We ran HISS on oxygen vacancy in amorphous gallium–zinc oxide (Ga:Zn atomic ratio 5:1) (174-atom supercell, sample 3, EF at the CBM, referenced to ½O2) (remark: a learned potential made the glass; not checked against measurements) and found that its formation energy at the most stable site in charge state 0 is 2.94 eV.
When H interstitial defect in amorphous InGaZnO4 (168-atom supercell, sample 5, EF at the CBM, referenced to ½H2) is calculated with DD-PBE0 (remark: a learned potential made the glass; not checked against measurements; includes a lasting rearrangement of the glass), the formation energy of a hydroxyl with two nearby trapped electrons at the most stable site in charge state -1 is -0.90 eV.
We ran DD-PBE0 on H_i in a-In-Ga-Zn-O (In:Ga:Zn = 3:1:1) (168-atom supercell, sample 1, EF at the CBM, referenced to ½H2) (remark: a learned potential made the glass; not checked against measurements) and found that its formation energy at the most stable site in charge state +1 is -0.95 eV and its E_form at the most stable site (q = -1, hydride only for q = -1) is 0.62 eV.
When interstitial H in amorphous In-W oxide (In:W = 14:1) (156-atom sample no. 1, Fermi level at the conduction band minimum, against ½H2) is calculated with DD-PBE0 (remark: a learned potential made the glass; not checked against measurements; includes a lasting rearrangement of the glass), the formation energy of a hydroxyl with two nearby trapped electrons at the most stable site in charge state -1 is 0.17 eV.